Calculations on outward diffusion of F at the Mo/Si-terminated tetragonal MoSi2(110) surface (1.9 F atoms/nm², from its most stable site 2.15 to 4.3 Å deep to that on the surface) with RPBE on rescaled rev-vdW-DF2 geometries (remark: not checked against measurements; metastable, as a structure with a displaced host atom lies over 1 eV lower; the saddle leads to a state with a displaced host atom; not the effective barrier, as the route passes a lower minimum that would trap the atom) yield an energy of the saddle point relative to the starting site, without zero-point energy of 0.02 eV.